TiScP2 in R-3m, in the unit cell of ScHfP2; DFT-PBEsol; θD^el 533.1 K
C4H11NO2 in P21/c, at 1.5 GPa; r2SCAN+D3(BJ) (remark: doubtful: two programs disagree under rVV10); directional harmonic mean hole mass ⟨1/mh*⟩⁻¹ 1.403 m_e
Zn3MgSe4 in P3m1; r2SCAN+D4; computed direct gap Eg,dir 2.096 eV
Ir2ScHf in P4_2/mmc; DFT (LDA); N(E) within ~0.4 eV of EF 0.701 states/eV per atom
HgMnF2 in C2/m, ε_biax = +3% in the (001) plane; DFT-HSE06; maximum local spin moment 4.651 μB
Zn3MgO4 in Pm, [001] axis strained uniaxially by -1.5%; DFT-PBEsol (remark: without LO-TO splitting); highest optical phonon frequency at Γ 554 cm^-1
W2V in I4/mmm, in the unit cell of VMn2; DFT (LDA); N(E) within ~0.2 eV of EF 0.416 states/eV per atom; average electron speed at the Fermi level 9.676 10⁵ m/s
MgZrCoRh in P-42m; HSEsol+SOC; computed electronic band gap 0.00 eV